DFT results

PBE+D3(BJ) run on ordered InP0.5As0.5 (P-4m2) finished: elastic constant C44 = 37.35 GPa, Poisson's ratio (Hill average) = 0.296, Vickers hardness (empirical estimate) = 4.228 GPa, longitudinal speed of sound in a polycrystal = 4.330 km/s, transverse speed of sound in a polycrystal = 2.329 km/s, elastic Debye temperature = 258.1 K
rev-vdW-DF2 run on ordered W0.5Mo0.5Te2 (P-3m1), (0001)-plane biaxial strain: +0.75% finished: lattice constant a = 3.561 Å, lattice constant c = 28.07 Å, density = 8.512 g/cm³, mean distance to the nearest neighbour = 2.739 Å, shortest distance from W to its first shell of neighbours = 2.741 Å, longest distance from W to its first shell of neighbours = 2.741 Å
revPBE run on In4AlN3Sb2 (R3m) finished: formation energy = -0.07 eV/atom
PBEsol run on CdMnSSe (R3m) finished: lattice constant a = 3.777 Å, lattice constant c = 18.72 Å, density = 5.996 g/cm³, mean distance to the nearest neighbour = 2.628 Å, shortest distance from S to its first shell of neighbours = 2.565 Å, longest distance from S to its first shell of neighbours = 2.719 Å